Q: What does DFT (r2SCAN) give for YScBN3 (C2/m)?
A: The average nearest-neighbor distance at the 6-coordinate B site is 1.909 Å.

Q: What does DFT (PBEsol) give for InSc2BN4 (P2/m)?
A: The average nearest-neighbor distance at the 6-coordinate B site is 2.563 Å.

Task: estimate the DFT (r2SCAN) result for In2ScBN4 (C2/m).
Answer: average nearest-neighbor distance at the 6-coordinate B site 2.093 Å

Task: estimate the DFT (r2SCAN) result for WTa6B7 (C2/m).
Answer: average nearest-neighbor distance at the 6-coordinate B site 2.283 Å

Q: What does DFT (PBEsol) give for GaInSc2B2N6 (C2)?
A: The average nearest-neighbor distance at the 6-coordinate B site is 2.024 Å.

Task: estimate the DFT (PBEsol) result for Ta8Nb2B5 (C2/m).
Answer: average nearest-neighbor distance at the 6-coordinate B site 2.239 Å